Calculated properties

Within DFT (r2SCAN), interstitial O atom in the vicinity of the a-Al₂O₃/a-InGa₃Zn₂O₈ interface (6.4 Å into the amorphous InGa3Zn2O8 from interface 2, bonded to 1 O at charge +2, bonded to 1 Ga + 2 In + 1 Zn at charge -2) (remark: one site in one model; a metastable level in HSE06; the glass itself may hold the carrier; the defect moves or rebonds away from this site; the same calculation in HSE06 missed its lab check) is found to have a (0/-1) charge transition level above the a-InGa₃Zn₂O₈ VBM of 0.92 eV and a (-1/-2) charge transition level above the a-InGa₃Zn₂O₈ VBM of 0.31 eV.
O vacancy in the vicinity of the a-InGa₃Zn₂O₈/a-HfO₂ interface (0.2 Å into the amorphous HfO2 from interface 1) was studied in hybrid DFT (HSE06) (remark: one site in one model; one charge is only metastable; includes a wider rearrangement of the stack; a lower structure may be missing; this method missed its lab check), where its (+2/0) charge transition level above the a-InGa₃Zn₂O₈ VBM equals 3.86 eV.